{"formula": "monoclinic HfO₂", "case": "pair made of a substitutional aluminum impurity at the hafnium site and a substitutional tantalum impurity at the hafnium site (AlHf–TaHf), charge +1, spin 1/2, about C1 symmetry, nucleus: O with 3 Hf at 2.03 to 2.16 Å, 2.94 Å from the atom with the most spin", "xc": "PBEsol on HSE06 geometries", "remark": "a lower, rearranged state exists", "¹⁷O hyperfine coupling (A_xx + A_yy + A_zz)/3 [MHz]": -2.24, "¹⁷O dipolar hyperfine coupling T (A∥ = a_iso + 2T) [MHz]": -6.18, "¹⁷O C_Q [MHz]": -0.90, "net spin within the atom's Voronoi cell [electrons]": 0.038}
{"formula": "N-doped 2H-MoS₂ (P63/mmc) with 1.56% of S sites substituted (5.8×10²⁰ cm⁻³)", "case": "bulk layered material, ordered neutral dopants, lattice constants fixed at pristine r2SCAN+rVV10 values, SOC neglected", "xc": "LAK on r2SCAN+rVV10 geometries", "remark": "not checked against measurements", "shift of the valence band maximum on doping, referenced to the host atomic cores [eV]": 0.133, "valence-band-edge spectral weight after doping [%]": 84, "N-projected weight of the valence-band edge [%]": 4.0, "CBM shift upon doping, with host-core alignment [eV]": 0.043, "spectral weight retained by the conduction band edge [%]": 95, "N character at the bottom of the conduction band [%]": 0.1}